{"formula": "Zr2Be2Tl", "sg": "P4/mbm", "case": "spin-orbit: if heavy", "xc": "the bands' velocities (r2SCAN, with PBEsol's spin-orbit correction)", "plasma frequency ωp (r²SCAN, with any spin-orbit correction) [eV]": 2.99}
{"formula": "monoclinic Sc3Sb2Se", "sg": "C2/m", "xc": "r2SCAN+rVV10", "E_f [eV/atom]": -1.36}
{"formula": "trigonal TcFe5 intermetallic", "sg": "P-3m1", "xc": "r²SCAN", "volumetric mass density [g/cm³]": 8.54, "energy relative to competing phases [meV atom⁻¹]": 56, "E_coh per atom [eV/atom]": 4.87, "total DOS at the Fermi energy [per eV per atom]": 0.58}
{"formula": "Y2ZrPd3Al3", "sg": "Amm2", "xc": "r²SCAN", "G [GPa]": 38, "modulus of elasticity in tension [GPa]": 103}